Computed values

compound & symmetry & case & experiment & method & calculated band gap [eV] \\
\hline
Hf$_4$O & Pm-3m & - & - & hybrid DFT (HSE06) & 0.00 \\
Y$_3$Ru$_2$Cd & P4/mmm & - & - & hybrid DFT (HSE06) & 0.00 \\
BaBi2O4 & Cmcm & - & - & hybrid DFT (HSE06) & 1.84 \\
GeBi$_4$Te$_7$ & P-3m1 & - & band gap = 0.21 eV (electrical resistivity) & B3PW91 & 1.35 \\
ordered HfS$_{1.5}$Se$_{0.5}$ & Pm & -2.25% equibiaxial strain in (100), other strain components zero & - & HSE06+D3 & 1.17 \\
CuAu-ordered GaAlAs2 & P-4m2 & -0.75% biaxial strain in the (100) plane & - & hybrid DFT (HSE06) & 1.82 \\
V$_8$NiPd & Cmmm & - & - & HSE03 & 0.00 \\
monoclinic AlCl2I & C2/m & on the lattice of GaCl2I & - & evGW0@r²SCAN & 6.80 \\